Computed values

[ωB97X-D3(BJ)] first-order saddle point for VOCl3 + (CH3)3CNH2 -> VO((CH3)3CNH)Cl2 + HCl in the gas phase (protolysis step), on the S = 0 spin surface: r_V–Cl (breaking bond) = 3.00 Å, Mayer bond order (MBO) of the V–Cl bond being broken = 0.32, r_H–N (breaking bond) = 1.34 Å, Mayer bond order (MBO) of the H–N bond being broken = 0.32, incipient V–N bond distance = 1.91 Å, Mayer bond order between the bond-forming V and N atoms = 0.88